We ran r²SCAN on Na2S5 in Pnma (at 300 K) and found that its cubic anharmonic force as a percentage of the harmonic force at classical thermal displacements is 24, its percentage contribution of four-phonon processes to the scattering of heat-carrying phonons is 13 and its percentage contribution of tunneling to thermal conductivity is 27.